Calculated properties

At the r2SCAN level, Ni3PS (P2_1/m) shows a free-carrier plasma energy without interband screening of 3.62 eV, a lowest principal unscreened plasma frequency of 2.75 eV, a lowest volume plasmon energy Ep of 4.34 eV, a photon-energy span of the clear window above the plasmon of 0.00 eV, a plasmonic quality factor −ε1/ε2 at 633 nm of 0.32 and an absorptance averaged over the solar spectrum in the opaque limit of 40 %.
According to r2SCAN+rVV10, AsNi2S2 (P6_3/mmc) has a free-carrier plasma energy without interband screening of 3.28 eV, a lowest principal unscreened plasma frequency of 2.64 eV, a lowest volume plasmon energy Ep of 4.92 eV, a photon-energy span of the clear window above the plasmon of 0.00 eV, an absorptance averaged over the solar spectrum in the opaque limit of 44 % and a visible light transmittance of a 10 nm film of 22 %.